When a surface Ru atom (bonded to H, 6 Al and 4 Ru; level with the adsorbate-free surface's top heavy atom; one of 2 alike) beside reacted SiH3(NMe2) (split into C2H7NSi (on Al and Ru) and 2 × H (on Ru)) on clean RuAl(110) slab (at a coverage of 1.00/nm²) is calculated with r²SCAN+rVV10 (remark: other products may be lower), the bonded Ru–H distance is 1.86 Å, the shortest Ru-Al bond distance is 2.56 Å, the longest Ru–Al bond length is 2.61 Å, the minimum bond distance r_min(Ru–Ru) is 2.93 Å and the longest Ru–Ru bond length is 3.01 Å.
When a surface Ru atom (bonded to H and 9 Ru, and to Si of the adsorbate; 0.1 Å above the adsorbate-free surface's top heavy atom; one of 2 alike) beside reacted SiH2Cl2 (split into Cl2Si (on Ru) and 2 × H (on Ru)) on bare Ru(0001) slab (at a coverage of 0.99/nm²) is calculated with r²SCAN+rVV10 (remark: other products may be lower), the bonded Ru–H distance is 1.80 Å, the minimum bond distance r_min(Ru–Ru) is 2.64 Å, the longest Ru–Ru bond length is 2.79 Å and the d(Ru–Si_ads) is 2.32 Å.